Simulation summary

optB86b-vdW on r2SCAN geometries predicts that dissolved Sc in Ti2N [P42/mnm] (rich limits set by the pure elements or spontaneous vacancies, ignoring other compounds) (remark: the same calculation in r2SCAN missed its lab check) has an equilibrium activation energy of diffusion by Ti vacancies, from its most stable site (Ti-rich) of 6.13 eV and an equilibrium activation energy of diffusion by Ti vacancies, from its most stable site (N-rich) of 3.96 eV.
r2SCAN predicts that dissolved W in TiSi2 [Cmcm] (rich limits set by the pure elements or spontaneous vacancies, ignoring other compounds) (remark: this method missed its lab check; this route is in doubt) has an equilibrium activation energy of diffusion by Ti vacancies, from its most stable site (Ti-rich) of 8.47 eV and an equilibrium activation energy of diffusion by Ti vacancies, from its most stable site (Si-rich) of 6.46 eV.
RPBE on r2SCAN geometries predicts that Cd impurity in Ru1 Ti1 [Pm-3m, no. 221] (rich limits from the elemental reference phases or the onset of spontaneous vacancy formation, neglecting secondary compound phases) (remark: the same calculation in r2SCAN missed its lab check; may not be converged with the cell's size; this route is in doubt) has an equilibrium activation energy of diffusion by Ti vacancies, from its most stable site (Ru-rich) of 4.51 eV and an equilibrium activation energy of diffusion by Ti vacancies, from its most stable site (Ti-rich) of 6.92 eV.
r2SCAN predicts that dissolved Au in TiB2 [P6/mmm] (rich limits set by the pure elements or spontaneous vacancies, ignoring other compounds) (remark: this method missed its lab check; may not be converged with the cell's size; this route is in doubt) has an equilibrium activation energy of diffusion by Ti vacancies, from its most stable site (Ti-rich) of 12.47 eV and an equilibrium activation energy of diffusion by Ti vacancies, from its most stable site (B-rich) of 6.52 eV.
PBEsol on r2SCAN geometries predicts that Pt impurity in Si1 Ti1 [Pnma, no. 62] (rich limits from the elemental reference phases or the onset of spontaneous vacancy formation, neglecting secondary compound phases) (remark: the same calculation in r2SCAN missed its lab check) has an equilibrium activation energy of diffusion by Ti vacancies, from its most stable site (Ti-rich) of 9.16 eV and an equilibrium activation energy of diffusion by Ti vacancies, from its most stable site (Si-rich) of 4.52 eV.